First-principles data

Crystal, System, Theory, Remark, Result
Si substituting for Ru at the coincidence interface of RuAl(110) with Ti-terminated TiN(111), "one solute atom per 1.64 nm², matched at 13:21 surface cells, rotated by 11.3°, TiN strained by 1.7% and -1.2%", DFT-PBEsol, "not checked against measurements; an idealized interface, with no sites tried inside the TiN", impurity segregation energy at the most favourable site with respect to a substitutional lattice site in bulk RuAl (negative = exothermic) -0.49 eV
W_Al substitutional defect at the Σ7 (321)[-111] symmetric tilt GB in RuAl (CsCl type), "solute on the Al site 2.3 Å away from the interface plane, boundary area of 1.00 nm² per solute atom", DFT-r2SCAN, not checked against measurements, impurity segregation energy with respect to a substitutional lattice site in bulk RuAl (negative if bound) 0.38 eV